Formula	System	Theory	Remark	Result
a-In–Ga–Zn–O with cation ratio In:Ga:Zn = 5:1:6	O atom (bonded to 2 In and 2 Zn; 3.66 Å from the defect) at an O vacancy (charge 0; the missing O was bonded to 2 In and 2 Zn; nearest metals Zn at 2.1 Å, In at 2.3 Å, Zn at 2.3 Å, In at 2.5 Å and Zn at 2.9 Å)	LAK on r2SCAN geometries	such values missed their lab check; a learned potential made the glass; it may ionize in a larger cell	quadrupole coupling C_Q of ¹⁷O 1.72 MHz
Dy-doped polar orthorhombic Hf0.5Zr0.5O2 (Pca2₁) with Dy on 18.8% of cation sites and charge-compensating vacancies on 4.69% of O sites	stress-free, one Hf13Zr13Dy6O61 SQS, monodomain, 1 = long axis, 3 = polarization direction with fluorite as the nonpolar reference	r2SCAN+rVV10	not checked against measurements; the polar phase is strongly distorted; a more distorted form of the stress-free polar phase is lower; functionals disagree widely	piezoelectric constant e33 -0.23 C/m²